Simulation summary

Q: What does r2SCAN ΔSCF on r2SCAN+rVV10 geometries give for an N atom (bonded to 2 C and Zr; one of 2 alike) of intact adsorbed Zr(NMe2)4 on clean Al(111) (coverage 0.91 per nm²) (remark: not checked against measurements)?
A: The initial-state part of the N 1s shift (relative to N bonded to 2 C and Zr in gaseous Zr(NMe2)4, after adding the adsorbate-free surface's work function) is 1.45 eV.

Task: estimate the r2SCAN ΔSCF on r2SCAN+rVV10 geometries result for an N atom (in C4H12N2Sb; bonded to 2 C and Sb, and to Hf of the surface; one of 2 alike) of the adsorbed product of the step O-H* + Sb(NMe2)3 → O-Sb(NMe2)2* + HNMe2 on hydroxylated m-HfO<sub>2</sub>(-111) with terminal and bridging OH coverages of 2.3 and 2.3 nm⁻² (coverage 0.76 per nm²) (remark: not checked against measurements; the product may have lower forms).
Answer: initial-state part of the N 1s shift (relative to N bonded to 2 C and Sb in gaseous Sb(NMe2)3) 1.68 eV